We ran one-shot HSE06 on r2SCAN+rVV10 orbitals and geometries on a free-standing ZrO2 slab (parent phase: polar orthorhombic Pca21, orientation: (101), cation layers: 8) (polar axis c, at -3% biaxial strain, with 1 × (OH⁻ added on the positive face and H⁺ added on the negative face) per 35 Å² cell) (remark: not checked against measurements; sensitive to the arrangement of H; the k-mesh can miss a band edge) and found that its bulk-referenced electron affinity (positive polarization face) is 1.49 eV and its bulk-based EA of the negatively polarized surface is 1.56 eV. When a free-standing (101) film of 4 cation layers cut from anatase (I41/amd) TiO2 (2×1 cell, with 1 H2O taken up on each face per 39 Å² cell) is calculated with one-shot HSE06 on r2SCAN+rVV10 orbitals and geometries (remark: not checked against measurements; sensitive to the arrangement of H; one-shot gaps come out too wide in this compound; the k-mesh can miss a band edge), the χ (bulk CBM, two-surface average) is 3.83 eV. We ran one-shot HSE06 on r2SCAN+rVV10 orbitals and geometries on a free-standing HfO2 slab (parent phase: polar orthorhombic Pca21, orientation: (111), cation layers: 5) (polar axis c, with 3 H2O taken up on each face per 45 Å² cell) (remark: not checked against measurements; sensitive to the arrangement of H; the k-mesh can miss a band edge) and found that its bulk-referenced electron affinity (positive polarization face) is 0.04 eV and its bulk-based EA of the negatively polarized surface is 2.14 eV. When a free-standing (0001) film of 8 cation layers cut from α (corundum, R-3c) Al2O3 (indexed on a 4.8 × 4.8 × 13.0 Å cell, with 3 H2O taken up on each face per 20 Å² cell) is calculated with r2SCAN+rVV10 (remark: not checked against measurements; sensitive to the arrangement of H; the k-mesh can miss a band edge), the χ (bulk CBM, two-surface average) is -1.48 eV. We ran HSE06 on r2SCAN+rVV10 geometries on a vacuum-separated Hf0.5Zr0.5O2 (001) slab containing 6 cation planes and constructed from the tetragonal structure (space group P42/nmc) (indexed on a 3.6 × 3.6 × 5.2 Å cell, Hf and Zr in alternate planes, with 2 H2O taken up on each face per 26 Å² cell) (remark: not checked against measurements; it may have no barrier to the lower form; sensitive to the arrangement of H; only metastable; the k-mesh can miss a band edge) and found that its χ (bulk CBM, two-surface average) is 1.35 eV.